We ran rev-vdW-DF2 on Y replacing Ca (Y_{Ca}) (6-fold site) in Ca3Cu2 (P4/mbm, No. 127) (substitution level 1/18) and found that its DOS near EF (about ±0.4 eV) is 0.699 states/eV per atom. When a freestanding sheet of WReS4 (Pmmn, No. 59) (thickness of 3 layers) is calculated with HSE06 hybrid DFT, the electron work function is 4.3 eV. When InGaAl3P5(100) (Imm2, No. 44) (d_slab = 5.9 Å) is calculated with optPBE-vdW, the ionization potential (IP) is 5.6 eV. We ran DFT (PBEsol) on MnFe2Co (Pmm2, No. 25) (remark: without LO-TO splitting) and found that its highest Γ-point phonon frequency is 330 cm-1. When ScCuSe2 (P3m1, No. 156) is calculated with DFT (PBEsol), the computed maximum gap around the Fermi energy is 0.534 eV and the computed HOMO-LUMO gap is 0.534 eV. We ran HSE12s on a neutral Si vacancy (V_{Si}) (next to 5 Pt, 2 Si and 1 Ti) in TiPt3Si3Ge (Pm, No. 6) (simulation box of 32 atoms) and found that its DOS near EF (about ±0.4 eV) is 0.273 states/eV per atom. When the (100) surface of CdZn4S4Se (I-4m2) (5.8 Å film) is calculated with HSE06 hybrid DFT, the computed VBM–CBM gap is 2.9 eV. When SrNiAl2(11-20) (R3m, No. 160) (d_slab = 4.2 Å) is calculated with PBEsol+DMFT, the highest long-lived on-site d-electron moment in the paramagnetic (PM) phase is 0.073 μB, the largest instantaneous d-shell moment m_inst is 0.923 μB and the quasi-particle mass in units of the bare band mass is 1.074.